Computed values

With PBEsol, we obtain for monoclinic Sr2YAlAg2Se6 [#8] a transverse wave speed c_T in a polycrystalline solid of 2.169 km/s and a θ_D from the mean sound velocity of 250.8 K. With PBEsol, we obtain for rhombohedral Rb3Ag3Sb2 [#166] a calculated direct band gap of 1.332 eV. Calculations on cubic KPd2H [#227] with r2SCAN yield an average electron effective mass of 0.37 mₑ. Calculations on rhombohedral KIrSe2 [#166] with PBEsol yield an orientationally averaged effective hole mass (harmonic average) of 0.798 mₑ, a G_H of 34.33 GPa, an E_Hill of 86.92 GPa, a C11 of 151.3 GPa and a C12 of 45.22 GPa. With HSE06, we obtain for trigonal CaMg2Bi2 [#164] (at 0.5 GPa) a calculated band-gap energy of 1.1 eV. With r2SCAN, we obtain for orthorhombic Si7C [#38] a density of states N(E) averaged over approximately E_F ± 0.2 eV of 0.061 states/eV per atom. With r2SCAN, we obtain for monoclinic Sr3CoO6 [#12] (on the lattice of Ba3CoO6) a net magnetic moment μ of 0.3 μB/atom. With SCAN, we obtain for rhombohedral CaZrO3 [#161] a calculated band-gap energy of 5.0 eV.